DFT results

- AgLaSe (P4/nmm): r²SCAN E_form -1.32 eV/atom
- MoNiSi (Pnma): r²SCAN E_form -0.48 eV/atom
- NiO(OH) (Pmn21): r²SCAN calculated density 5.25 g/cm3, cohesive energy of the solid 4.24 eV/atom, DOS at the Fermi level 0.19 per eV per atom [lab value: NiO(OH) (β): density 4.62 g/cm³ (powder, X-ray diffraction)]
- CeRu2Zn5 (Immm): r²SCAN calculated density 8.40 g/cm3, signed distance to the hull of all other phases (positive above) 130 meV per atom, cohesive energy of the solid 3.17 eV/atom, DOS at the Fermi level 0.56 per eV per atom
- InGaSe3 (Cc): r2SCAN+rVV10 computed energy gap 1.28 eV
- KZnBe3F9 (P-6c2): an optimally tuned hybrid (PBE-based) tuned short-range exact-exchange admixture 47.3 %, spread of the WF selected for tuning 0.54 Å²
- K2Ca3Ge8 (R-3m): HSE06 computed energy gap 1.19 eV
- GaAlTe3 (Cm): rev-vdW-DF2 E_form -0.34 eV/atom
- MgZrN2 (R-3m): HSE06 E_form -1.48 eV/atom
- K5Mn6Sb4As2 (I4/mmm): PBE maximum on-site magnetic moment 3.80 Bohr magnetons, energy of the lowest non-ferromagnetic order relative to the ferromagnetic state -326 meV per magnetic atom
- Ba2SbI (R-3m): r2SCAN+rVV10 net magnetic moment μ 0.00 μB per atom
- BiSeI (P3m1): PBEsol, on the structure from HSE06+D3, of the electrons alone n_PBEsol 3.440, birefringence at the GGA-PBEsol level 0.664